Calculated properties

formula	case	functional	remark	result
wurtzite-type AlN with lanthanum substituted on 8.33% of the cation sites	(0001) film at 0% biaxial strain, one quasi-random Al44La4N48 cell, lowest unconstrained path found for polarization reversal in 48 formula units	HSE06 on r2SCAN+rVV10 geometries	-	calculated electronic band gap (at the transition state) 4.15 eV
monoclinic (P21/c) HfO2 with Ti on 12.5% of the cation sites	stress-free, one quasi-random Hf28Ti4O64 cell	HSE06 on r2SCAN+rVV10 geometries	not checked against measurements	calculated electronic band gap (counting any defect levels) 4.60 eV
polar o-ZrO2 with 6.25% of the cations replaced by Ti	clamped to the polar phase's (001) plane at +3% biaxial strain, in its own lowest orientation, one quasi-random Zr30Ti2O64 cell	HSE06 on r2SCAN+rVV10 geometries	not checked against measurements	calculated electronic band gap (counting any defect levels) 4.84 eV
beryllium-doped tetragonal HfO2 (space group P42/nmc) with Be on 3.12% of its cation sites and compensating vacancies on 1.56% of its O sites	stress-free, one quasi-random Hf31BeO63 cell	HSE06	not checked against measurements; the tetragonal cell is distorted, and is tetragonal only on average	calculated electronic band gap (counting any defect levels) 6.12 eV
strontium-doped tetragonal Hf0.75Zr0.25O2 (space group P42/nmc) with Sr on 6.25% of its cation sites and compensating vacancies on 3.12% of its O sites	stress-free, one quasi-random Hf23Zr7Sr2O62 cell	HSE06	not checked against measurements; the tetragonal cell is distorted, and is tetragonal only on average	calculated electronic band gap (counting any defect levels) 5.68 eV
polar o-phase (Pca21) ZrO2 containing uncompensated O vacancies at a site concentration of 3.12%	stress-free, Zr32O62 cell, uniform polarization reversal through the tetragonal structure	HSE06 on r2SCAN+rVV10 geometries	-	calculated electronic band gap (at the transition state) 1.96 eV
Zr-doped m-HfO2 (P21/c), 25 cat% Zr	stress-free, one quasi-random Hf24Zr8O64 cell	HSE06 on r2SCAN+rVV10 geometries	-	calculated electronic band gap (counting any defect levels) 5.51 eV
cadmium-doped tetragonal ZrO2 (space group P42/nmc) with Cd on 6.25% of its cation sites and compensating vacancies on 3.12% of its O sites	stress-free, one quasi-random Zr30Cd2O62 cell	PBEsol	not checked against measurements	calculated electronic band gap (counting any defect levels) 3.44 eV
Ruddlesden-Popper phase Sr2TiO4	(001) film at +0.5% biaxial strain, space group I4/mmm	DD-PBE0 on r2SCAN+rVV10 geometries	not checked against measurements	calculated electronic band gap 3.79 eV
Sc-doped m-HfO2 (P21/c), 18.8 cat% Sc, with 4.69% compensating O vacancies	stress-free, one quasi-random Hf26Sc6O61 cell	r2SCAN	not checked against measurements	calculated electronic band gap (counting any defect levels) 4.37 eV
Pca2₁ Hf0.5Zr0.5O2 with La on 12.5% and Ta on 12.5% of the cation sites	stress-free, one quasi-random Hf12Zr12La4Ta4O64 cell, lowest unconstrained path found for polarization reversal in 32 formula units	HSE06 on r2SCAN+rVV10 geometries	the polar phase is strongly distorted	calculated electronic band gap (at the transition state) 5.32 eV
wurtzite ZnO with Mg on 33.3% of the cation sites	(0001) film at +2% biaxial strain, one quasi-random Zn32Mg16O48 cell	LDA	the same calculation in HSE06 missed its lab check	calculated electronic band gap (counting any defect levels) 1.60 eV